Simulation summary

Within PBEsol on HSE06 geometries, vanadium (V, which isn't a vacancy) on Si's site next to interstitial H in 4H-SiC [P63mc] (4H polytype, charge -1, spin 1/2, on the hexagonal site of Si, about Cs symmetry, nucleus: Si with 4 C at 1.87 to 1.92 Å and 1 H at 1.92 Å, 2.98 Å from the atom with the most spin, mean of 2 alike) (remark: a mean over unlike nuclei or directions; the isotropic part lacks core polarization) is found to have a ²⁹Si isotropic hf coupling (A_xx + A_yy + A_zz)/3 of -30.4 MHz and a b(²⁹Si) (A∥ = a + 2b) of -1.40 MHz. Sn on Si's site next to Te on Si's site in diamond cubic Si [Fd-3m] (charge +1, spin 1/2, about C3v symmetry, nucleus: Si with 4 Si at 2.35 to 2.36 Å, 5.76 Å from the atom with the most spin, mean of 6 alike) was studied in r2SCAN on HSE06 geometries (remark: probably depends on the cell's size; the isotropic part lacks core polarization), where its ²⁹Si isotropic hf coupling (A_xx + A_yy + A_zz)/3 equals -19.0 MHz and its b(²⁹Si) (A∥ = a + 2b) equals -0.39 MHz.